First-principles data

crystal  space group  case  theory  remark  γ_surf [J/m2]
Ir8Co  I4/mmm, tetragonal  (100) face, 8.0 Å film  r2SCAN+rVV10  doubtful: it includes the strain energy of another functional's geometry  3.4
Ta2Sn  I4/mmm, tetragonal  (101) face, 9.8 Å film  PBEsol  -  2.6
Ca6S5  C2/m  (010) surface, 6.0 Å film  HISS  doubtful: it includes the strain energy of another functional's geometry  1.1
RuIrPd  P3m1, trigonal  (11-20) face, 8.1 Å film  HSE06  doubtful: it includes the strain energy of another functional's geometry  2.7
InGa4AsSb4  R3m  (11-20) surface, 4.3 Å film  LDA  doubtful: it includes the strain energy of another functional's geometry  0.5
zinc carbodiimide  I-42d, tetragonal  (110) face, 15.5 Å film  r2SCAN  -  0.4
Ru2CoAl3  P4/mmm  (101) surface, 13.9 Å film  LDA  doubtful: it includes the strain energy of another functional's geometry  2.9
Sr4SbTe2Cl  I4/mmm, tetragonal  (100) face, 9.8 Å film  PBEsol+D3(BJ)  doubtful: it includes the strain energy of another functional's geometry  0.6
SrSn5Te6  C2/m, monoclinic  (010) face, 20.2 Å film  HSE06  doubtful: it includes the strain energy of another functional's geometry  0.3
Pt7Sn3  C2/m, monoclinic  (100) face, 15.2 Å film  HSE06  doubtful: it includes the strain energy of another functional's geometry  1.1
NbVMo2  Fm-3m, cubic  (110) face, 4.4 Å film  HSE06  doubtful: it includes the strain energy of another functional's geometry  2.9
Ti2RhNiSb2  R3m  (11-20) surface, 8.4 Å film  PET-OMat-S (machine-learned potential)  -  1.3
BaPdIn  C2/m, monoclinic  (010) face, 7.1 Å film  LDA  doubtful: it includes the strain energy of another functional's geometry  1.0
MgPd5Zn2  I4/mmm, tetragonal  (100) face, 10.2 Å film  HSE06  doubtful: it includes the strain energy of another functional's geometry  1.4
TaNb2Mn3  P4/mmm, tetragonal  (110) face, 8.6 Å film  PBEsol  -  3.0
Sc4RhInGa2  R-3m, rhombohedral  (11-20) face, 11.8 Å film  optPBE-vdW  doubtful: it includes the strain energy of another functional's geometry  1.1
CsGaSe2  C2/c, monoclinic  (100) face, 10.5 Å film  LDA  doubtful: it includes the strain energy of another functional's geometry  0.2
WMoC2  Imm2, orthorhombic  (100) face, 5.8 Å film  HSE06  doubtful: it includes the strain energy of another functional's geometry  4.0
Sr2Ca2In2N  I4_1/amd, tetragonal  (110) face, 9.1 Å film  r2SCAN  -  0.8
Zn2In2O5  R3m, rhombohedral  (11-20) face, 5.2 Å film  HSE06  -  1.0
YHf5N6  C2/m, monoclinic  (010) face, 14.5 Å film  BEEF-vdW  doubtful: it includes the strain energy of another functional's geometry  3.0
Sc2AsS  R-3m  (11-20) surface, 9.3 Å film  r2SCAN+D3(BJ)-ATM  -  1.4
Ti2NbRh3  P4/mmm, tetragonal  (110) face, 4.1 Å film  HSE06  doubtful: it includes the strain energy of another functional's geometry  2.1
PtNiZn3  C2/c  (001) surface, 8.6 Å film  HSE06  doubtful: it includes the strain energy of another functional's geometry  1.3